Simulation summary

[DFT-r2SCAN] amorphous indium zinc oxide with an atomic In:Zn ratio of 2:1, Zn atom (bonded to 4 O; 3.73 Å from the defect) at interstitial H (charge +1; as a hydroxyl; nearest metals Zn at 2.4 Å, In at 2.5 Å, Zn at 2.5 Å, In at 2.9 Å and Zn at 3.1 Å) (remark: not checked against measurements; a learned potential made the glass; without the cell's charged background, about 0.2 eV higher per unit of positive charge; with the core hole its sign may differ): initial-state Zn 1s binding-energy shift (relative to its element's mean in the defect-free film) = 0.05 eV, initial-state Zn 1s binding-energy shift (relative to the same atom without the defect) = 0.09 eV
[HISS] wurtzite GaN, Cd-on-Ga substitution adjacent to a Ca-on-Ga substitution, total magnetization (μB): 1 for q = -1, 0 for q = -2, metastable minimum for q = -2 (remark: the pair isn't bound at some charges; such values missed their lab check): relaxation energy (charge -1, from the geometry of charge -2) = 0.63 eV, Huang Rhys factor (charge -1, from the geometry of charge -2) = 18, effective phonon energy (charge -1, along the -1/-2 configuration coordinate) = 30 meV, relaxation energy (charge -2, from the geometry of charge -1) = 0.67 eV, Huang Rhys factor (charge -2, from the geometry of charge -1) = 18, effective phonon energy (charge -2, along the -1/-2 configuration coordinate) = 32 meV
[PBEsol ΔSCF on r²SCAN+rVV10 geometries] dried a-SiO₂ slab with a free OH coverage of 1.4 nm⁻² and strained Si exposed at the surface, C atom (bonded to H, 2 C and Hf; one of 10 alike) of intact adsorbed HfCp2Cl2, adsorbed at an areal density of 0.69/nm² (remark: not checked against measurements; one small patch, and a learned potential made the glass; the surface is metastable, as it has a lower form): core-level C 1s binding-energy shift (relative to C bonded to H, 2 C and Hf in gaseous HfCp2Cl2) = 0.52 eV
[ωB97M-V/SMD//B3LYP-D4] the aqueous cleavage of the Ge-Ge bond of Ge(OH)-Ge at a corner of a ten-atom cage cut from germanium and capped with H, as on a (111) face (a cluster model of germanium) by HF2⁻, 3 further explicit waters, etchant at 1 mol/L, associative path (remark: this method missed its lab check; ωB97M-V's barriers for Ge and SiGe are far above those from measured etch rates): gas-phase electronic part of the Gibbs energy barrier at 25 °C = -8.4 kJ/mol, continuum solvation part of the Gibbs energy barrier at 25 °C = 74.7 kJ/mol, zero-point part of the Gibbs energy barrier at 25 °C = 7.9 kJ/mol, thermal enthalpy part of the Gibbs energy barrier at 25 °C = 0.4 kJ/mol, entropic (-TΔS) part of the Gibbs energy barrier at 25 °C = 55.9 kJ/mol
[ωB97M-V//ωB97X-D3(BJ)] the gas-phase dissociation RhCp(CO)(thf)⁺ → RhCp(thf) + CO⁺, thf: tetrahydrofuran (remark: not checked against measurements): dissociation energy at 0 K = 10.20 eV
[rev-vdW-DF2] MoF₆(ads) → MoF₅(ads) + F(ads) on Mo(110) at a F precoverage of 10.7 nm⁻², simulation cell of 1.12 nm² in the surface plane (remark: this method puts whole depositions too far uphill; the layer rearranges into a higher form than its reference, and a lower one may exist; an adsorbed state may be short-lived; it may split as it lands; the layer has a lower arrangement that the search missed): reaction energy (each species adsorbed separately) = -1.23 eV
[r²SCAN+rVV10] β-Si₃N₄(0001) with NH₂ at 6.0 × 10¹⁴ cm⁻² and NH at 6.0 × 10¹⁴ cm⁻², reaction N-SiHCl2* + N → N-SiCl2* + NH (hydrogen abstraction by a radical; following N-H* + SiHCl3 → N-SiHCl2* + HCl; the grafted Si is bonded to one NH of the surface), periodic cell with a 1.50 nm² cross section: highest occupied level of the slab (after the step, with any gaseous product gone, relative to vacuum) = -4.91 eV, lowest unoccupied level of the slab (after the step, with any gaseous product gone, relative to vacuum) = -3.06 eV, change in the cell's outward dipole (after the step, with any gaseous product gone, from the surface before the step) = -0.06 e Å
[DFT-HSE06] m-ZrO₂, Tc-on-Zr substitution, charge 0, spin 3/2, about C1 symmetry, nucleus: Zr with 7 O at 2.06 to 2.29 Å, 3.36 Å from the atom with the most spin (remark: hardly checked against measurements for such a metal; the isotropic part lacks core polarization): axial ⁹¹Zr hyperfine coupling b (A∥ = a + 2b) = -0.48 MHz
[HSE06 on r²SCAN+rVV10 geometries] Zn/Zr co-substituted wurtzite AlN with cation-site fractions of 8.33% Zn and 8.33% Zr, (0001)-oriented film at -2% epitaxial strain, biaxial, one Al₄₀Zn₄Zr₄N₄₈ special quasirandom structure, uniform switching through the hexagonal layered (h-BN-type) phase: calculated band gap (at the transition state) = 3.0 eV
[PBEsol on HSE06 geometries] rock-salt MgO, O vacancy adjacent to a Li-on-Mg substitution, charge 0, spin 1/2, about C4v symmetry, nucleus: Mg with 5 O at 2.03 to 2.09 Å, with the most spin: quadrupole coupling eQVzz/h of ²⁵Mg = 5.04 MHz, net spin on the atom (in its Voronoi cell) = 0.145 electrons
[HSE06 on r²SCAN geometries] additional rhodium atom in the amorphous GeS₂ matrix, energetically preferred site of each cell, arithmetic mean over cells (remark: not checked against measurements; a learned potential made the glass; the guest binds to a flaw of the glass in some cells; charge or spin leaves the guest in some cells; an electronic state is unsure; inside a band): transition level above valence band (+3/+1) = -0.24 eV
[r²SCAN+rVV10] Ge(100)-(2×1), with one H on each dimer atom, etch step (*Ge)2(*GeH)Ge• + NF3(g) → (*Ge)2(*GeH)GeF + NF2(g) (the dangling bond taking F from NF3), 1.28 nm² cell (remark: not checked against measurements): adsorption energy before reaction (negative if bound) = -0.16 eV, reaction energy (from the separated reactants to the separated products) = -2.28 eV, reaction energy (from the separated reactants to the adsorbed products, before desorption) = -2.45 eV, desorption energy of the gaseous product = 0.16 eV
[DFT-r2SCAN] zinc-blende GaP in F-43m, Rh on Ga's site, in its lowest form at each charge (remark: not checked against measurements): relaxation volume (charge +1, Fermi level at the valence band top) = -3.1 Å³, relaxation volume (charge +1, Fermi level at the conduction band bottom) = -6.2 Å³, slope of the formation energy with tensile biaxial strain in the (001) plane (charge +1, Fermi level at the valence band top, minimum over orientations) = -16 meV/%, slope of the formation energy with tensile biaxial strain in the (001) plane (charge +1, Fermi level at the valence band top, maximum over orientations) = 37 meV/%, slope of the formation energy with tensile strain under uniaxial stress along [110] (charge +1, Fermi level at the valence band top, minimum over orientations) = -43 meV/%, slope of the formation energy with tensile strain under uniaxial stress along [110] (charge +1, Fermi level at the valence band top, maximum over orientations) = 27 meV/%
[harmonic transition-state theory on r²SCAN+rVV10//rev-vdW-DF2] reaction Ir(MeCp)(cod)* + O* → Ir(cyclo[C(CH2)CHCHCHCH])(cod)* + OH* on Ir(111), cod: 1,5-cyclooctadiene (remark: the same calculation in rev-vdW-DF2 missed its lab check on barriers; an adsorbate's ring lies on the surface, and has nearly left its metal): log10 of the backward rate constant in s⁻¹ (300 °C, per site at unit coverages) = -19.9
[PW6B95-D3(BJ)//ωB97X-D3(BJ)] gas-phase formation of TiCl₃I and CH₄ from Ti(CH₃)Cl₃ and HI by protonolysis (remark: the same calculation in ωB97M-V missed its lab check on activation energies): activation enthalpy at 298 K (from separated reactants, singlet path) = 54.5 kJ/mol
[RPBE on r²SCAN geometries] Mo₂N in I4₁/amd, Os-on-N substitution (remark: not checked against measurements; the host's order may not be its lowest; the perfect host can distort, which makes this less sure): solution energy (against bulk Os and N2) = 6.03 eV
[HISS] C3≡Si• dangling bond near the SiO₂/4H-SiC(11-20) interface, 0.8 Å into the 4H-SiC from interface 2, total charge 0, reaction: Si• + H2 → Si-H + H (remark: one path at one site in one model; the same calculation in HSE06 missed its lab check): reaction energy from separated reactants to separated products = 0.77 eV
[DD-PBE0 on HSE06 geometries] ordered Hf₀.₅Zr₀.₅O₂ in Pc, Sr-on-Hf substitution adjacent to a Sc-on-Hf substitution, polar orthorhombic phase, Hf and Zr in alternate (001) planes, charge 0, spin 1/2, about C1 symmetry, nucleus: Zr with 7 O at 2.01 to 2.29 Å, 4.04 Å from the atom with the most spin (remark: a lower, rearranged state exists; the isotropic part is numerically unsure by about 3 MHz; the isotropic part lacks core polarization): isotropic ⁹¹Zr hyperfine coupling a = -19.0 MHz
[rev-vdW-DF2 on r²SCAN+rVV10 geometries] amorphous GeS2, one HCl molecule (remark: not checked against measurements; a learned potential made the glass; for the intact gas, which may also react with the glass; may be too low, as a cell with no path isn't counted; in some cells the top is approximate, as no saddle converged): barrier to permeation (highest point of the easiest path through the glass, relative to the free gas, median over 4 cells) = 0.39 eV, barrier to diffusion (highest point of the easiest path through the glass, relative to the lowest site, median over 4 cells) = 0.79 eV
[DFT-HSE06] O dangling bond (backed by one Si) with F in place of the O near the interface of SiO2 on Si0.75Ge0.25(001) strained to Si, within non-crystalline SiO₂, 5.4 Å from interface no. 1 (remark: one site in one model): net spin moment (charge state 0) = 0.00 μB, length of the F atom's shortest bond, to Si (charge state 0) = 1.577 Å, intrinsic atomic orbital (IAO) charge of the F atom (charge state 0) = -0.55 e
[DFT-r2SCAN] AlN in P6₃mc, ordered Bi-for-N substitution (1 per 8 N sites), B4 parent lattice, cell formula Al₈N₇Bi, cell symmetry P3m1, total charge 0, tensile axis [0001], uniaxial stress conditions: volume change (at 1% tensile strain) = 0.6 %, volume change (at 2.5% tensile strain) = 1.6 %, volume change (at 5% tensile strain) = 3.2 %, volume change (at 7.5% tensile strain) = 4.8 %, volume change (at 8.8% tensile strain) = 5.7 %, volume change (at 9.4% tensile strain) = 6.1 %
[DFT-HSE06] single oxygen vacancy near the interface between (100)-oriented orthorhombic HfO₂ and the amorphous SiO₂ beneath it, depth 0.4 Å in o-HfO₂ (from interface 2), 2-fold Hf-coordinated site (remark: one site in one model; a metastable level; this method missed its lab check): vertical level above valence band of orthorhombic HfO2 (charge +1 to 0) = 5.70 eV, relaxation energy after the vertical transition (charge +1 to 0) = 1.11 eV, vertical level above valence band of orthorhombic HfO2 (charge 0 to +1) = 3.41 eV, relaxation energy after the vertical transition (charge 0 to +1) = 1.17 eV, mass-weighted displacement ΔQ between the charge states (+1/0) = 4.5 amu^½ Å
[DFT-r2SCAN] InGaZnO₄ in the amorphous state, In atom (neighbours O at 2.07, 2.08, 2.08, 2.16 and 2.17 Å; nearest metal Ga at 3.05 Å; 2.6 Å from the defect) at an O vacancy holding one H (charge 0; as H on metal; the missing O was bonded to 3 In and 1 Zn; nearest metals Zn at 1.8 Å, In at 2.2 Å, In at 2.4 Å, In at 2.6 Å and Zn at 3.0 Å) (remark: a learned potential made the glass; it may ionize in a larger cell; this form is never the stable one in HSE06): net s spin on the atom (in its PAW sphere) = 0.006 electrons, net p spin on the atom (in its PAW sphere) = 0.002 electrons, net d spin on the atom (in its PAW sphere) = 0.001 electrons
[PBE0-D3(BJ)//ωB97X-D3(BJ)] the gas-phase silylation VCl4 + SiH4 → V(SiH3)Cl3 + HCl (remark: not checked against measurements): activation enthalpy at 298 K (from separated reactants, doublet path) = 137.3 kJ/mol
[r²SCAN ΔSCF] Ga₂O₃ in the amorphous state, Ga atom (neighbours O at 1.83, 1.85, 1.86, 1.93 and 2.31 Å; nearest metal Ga at 2.94 Å; 1.93 Å from the defect) at an O vacancy (charge +2; the missing O was bonded to 3 Ga; nearest metals Ga at 1.9 Å, Ga at 2.2 Å, Ga at 2.9 Å, Ga at 3.0 Å and Ga at 3.2 Å) (remark: not checked against measurements; a learned potential made the glass; includes a lasting rearrangement of the glass; without the cell's charged background, about 0.2 eV higher per unit of positive charge): core-level Ga 2p binding-energy shift (relative to its element's mean in the defect-free film) = 0.46 eV
[rev-vdW-DF2] single Ga_Al defect 2.9 Å beneath the Al-terminated NiAl(100) surface (remark: this method missed its lab check on pure metals): segregation energy (from the like site 5.7 Å deep, negative if this site is favored) = 0.00 eV
[rev-vdW-DF2] isolated Bi adatom on θ-TaN (0001) whose next N sites are all taken by NH (remark: the same calculation in r2SCAN+rVV10 missed its lab check on barriers; it may desorb before it hops; it has partly or wholly broken a bond of the surface; an idealized termination): hopping diffusion barrier in the easiest direction = 1.204 eV
[r²SCAN with half a core hole] a-In–Ga–Zn–O with cation ratio In:Ga:Zn = 2:1:3, O atom (neighbours In at 2.03 Å (which has 6 O), In at 2.08 Å (5 O), In at 2.08 Å (6 O)), quenched, defect-free, sample ID 4, 1 eV broadening applied, energy calibrant: measured ZnO peak (remark: such values missed their lab check; a learned potential made the glass): onset of the O K-edge absorption (where the cross-section reaches 0.25 Mb) = 531.42 eV, centroid of the O K-edge absorption (over 528 to 548 eV) = 538.60 eV, peak energy of the O K-edge absorption (1st of 2 peaks) = 533.2 eV, peak energy of the O K-edge absorption (2nd of 2 peaks) = 540.6 eV
[r²SCAN with HSE06 band edges] monoclinic HfO₂, Ir-on-Hf substitution, under the most favourable growth conditions for the dopant, Δμ_Ir = -0.66 eV and Δμ_Hf = -9.21 eV relative to the elemental phases (remark: an unsure finite-size correction; not checked against measurements): formation energy with Fermi level at valence band top (charge -4) = 18.94 eV, formation energy with Fermi level at valence band top (charge -5) = 23.43 eV
[LC-ωPBE-D3(BJ)/SMD//B3LYP-D4] the aqueous cleavage of the Sn-N bond of SnF3-NHSn(OH)3 (a cluster model of the oxidised surface of a nitride of Sn) by HF, 3 further explicit waters, etchant at 1 mol/L, a path on which the metal first binds the new group (remark: this method missed its lab check; no saddle was found, so a constrained structure stands in for it; includes the metal's uptake of water; the metal may hold too few waters; forms with a further bridge, which can be much lower, were left out): Gibbs energy of the second transition state relative to the separated reactants (Sn-N breaks, 25 °C) = -89.4 kJ/mol
[harmonic transition-state theory on optB88-vdW//rev-vdW-DF2] reaction Mo((CH3)3CN)2(N(CH3)2)2* → Mo((CH3)3CN)2(CH3NCH2)(N(CH3)2)* + H* on Mo/Si-terminated tetragonal MoSi2(110) (remark: the same calculation in rev-vdW-DF2 missed its lab check on barriers): log10 of the forward rate constant in s⁻¹ (200 °C) = 10.0, log10 of the forward rate constant in s⁻¹ (300 °C) = 10.5, log10 of the forward rate constant in s⁻¹ (400 °C) = 10.9, log10 of the backward rate constant in s⁻¹ (300 °C, per site at unit coverages) = 9.7, log10 of the reaction probability per collision from the gas (300 °C) = 0.0
[rev-vdW-DF2] bare TiN(100), band of the Ti-N stretch of N bonded to Hf and five Ti (mixed with the motion of the slab's own bonds; one mode per cell) at the reacting site after the step HfCl4 → HfCl3* + Cl*, lateral cell size 1.2 nm² (remark: such values missed their lab check in r2SCAN+rVV10; the product may have lower forms): harmonic wavenumber = 475 cm-1